Within DFT-r2SCAN, a slab cut parallel to the (11-20) plane of PtFeO2 (approximately 8 Å thick, indexed in the ordered unit cell, with Co on the outermost Fe sites) is found to have a maximum atom-resolved spin moment of 3.755 Bohr magnetons.
Within DFT-PBEsol, La4HfZrRu2As4O4 [I-42m] is found to have an electronic density of states near the Fermi level (within about 0.4 eV) of 0.275 states/eV per atom and a ΔE_mix vs. P-4m2 La2ZrRuAs2O2 and P-4m2 La2HfRuAs2O2 of -0.095 meV per atom.
Within HSE06+D3(BJ), TiS5 [Cmcm] is found to have a mean atomic volume of 19.0 Å3/atom.
Within DFT-PBEsol, Cu_{Ag} in La2AgBi [P4/mmm] (sublattice concentration 1/8) is found to have an electronic density of states near the Fermi level (within about 0.4 eV) of 0.878 states/eV per atom.
Within DFT-PBEsol, CrCo5Ga4 [P4/mmm] is found to have a lowest optical-branch frequency at the BZ center (negative for an imaginary mode) of 83.24 1/cm.
Within DFT-PBEsol, a vanadium dopant on a W site (next to 5 S and 1 Te) in a sheet of W2S3Te (sublattice concentration 1/12) is found to have a computed largest gap near E_F of 1.354 eV and a computed gap between the highest occupied and lowest unoccupied levels of 0.000 eV.
Within r²SCAN+rVV10, an Ag2SiSe3(010) slab [P2_1/c] (film thickness 6.9 Å) is found to have an E_vac − E_VBM of 5.65 eV.
Within DFT-PBEsol, a NbVFe2(110) slab [P4/mmm] (film thickness 7.9 Å) (remark: doubtful) is found to have a surface energy of 2.94 J m⁻².
Cd_{Ta} in MgTa2O6 [P4_2/mnm] (sublattice concentration 1/8) was studied in DFT-PBEsol (remark: doubtful), where its energy of substitution equals 11.88 eV.
Within r²SCAN+D3(BJ), a 2D form of SnPtS2Se2 [Cm] (2 monolayers) is found to have a cleavage energy E_cl of 0.36 J m⁻².
Pt_{Sc} in wolframite-type ScTaO4 (Pt doping level: 12.5%) was studied in DFT-PBEsol, where its net spin magnetisation per cell equals 1 Bohr magnetons and its maximum atom-resolved spin moment equals 0.493 Bohr magnetons.
Within DFT-r2SCAN, AgAuIn2Te8 [P-1] is found to have an avg. distance from Ag to its 6 NNs of 2.956 angstrom.